Calculated properties

| Crystal | Functional | Remark | E_f (vs. CH4(g), H2(g)) [eV] |
|---|---|---|---|
| CCHCHCHC adsorbate on Ru(10-15) | r²SCAN+rVV10//rev-vdW-DF2 | the same calculation in rev-vdW-DF2 missed its lab check | 3.89 |